{"compound": "InGaScAlO6", "space_group": "Cm", "method": "DFT-PBEsol", "average electron effective mass [m_e]": 0.36}
{"compound": "TaNbAl6", "space_group": "C2/m", "system": "germanium dopant on an aluminum site (next to 8 Al, 1 Nb and 3 Ta), site fraction 1/18", "method": "MACE-MPA-0 (machine-learned potential)", "substitutional energy [eV]": 0.50}
{"compound": "CdZnO2", "space_group": "P-4m2", "method": "WC", "C44 [GPa]": 33.46, "Poisson's ratio (Hill)": 0.414, "polycrystalline P-wave velocity [km/s]": 5.027, "shear sound speed (polycrystalline) [km/s]": 1.926, "Debye temperature (elastic) [K]": 270.2}
{"compound": "Zn4S3Te", "space_group": "P3m1", "system": "(11-20) surface plane, film thickness 7.8 Å", "method": "DFT (r2SCAN)", "ionization potential [eV]": 5.75}
{"compound": "TiGeSi", "system": "(010) film, thickness: approx. 8 Å, indexing: ordered cell, substitution: Ta for outermost Ge", "method": "PW91", "workfunction [eV]": 3.20}
{"compound": "α-quartz silica", "system": "(0001) surface plane, film thickness 7.3 Å", "method": "PBEsol+D3(BJ)", "ionization potential [eV]": 8.43, "experiment": "SiO2 (amorphous): ionisation energy 9.4 eV"}
{"compound": "HfZrSi2", "space_group": "Pmn21", "system": "(100) surface, 3.8 Å film", "method": "DFT-PBEsol", "surface energy [J/m^2]": 2.14}
{"compound": "CsMn2P2", "space_group": "I4/mmm", "system": "(101) surface plane, film thickness 3.7 Å", "method": "DFT-PBE", "mean nearest-neighbour distance [Å]": 2.488, "z_max − z_min of the slab's atomic positions [Å]": 2.397, "shortest interatomic distance d_min [Å]": 2.228}
{"compound": "TaMoS4", "space_group": "P-6m2", "system": "Br substituting for S (next to 3 Ta), 1 in 16", "method": "PBE+D3(BJ)", "cell parameter a [Å]": 3.232, "lattice parameter c [Å]": 12.16, "average of the 3 shortest interatomic distances from the doping site [Å]": 2.656, "relative change in volume per atom [%]": 1.484}
{"compound": "In8N5P3", "space_group": "P3m1", "method": "DFT (r2SCAN)", "calculated electronic gap between occupied and empty levels [eV]": 0.000}
{"compound": "Ge7C", "space_group": "P-43m", "system": "neutral Cu interstitial, 32-atom cell", "method": "DFT-PBEsol", "maximum change in position of a host atom [Å]": 0.214}
{"compound": "Sc2CSe", "space_group": "R3m", "system": "(11-20) surface plane, film thickness 7.6 Å", "method": "DFT (r2SCAN)", "E_vac − E_CBM [eV]": 2.74}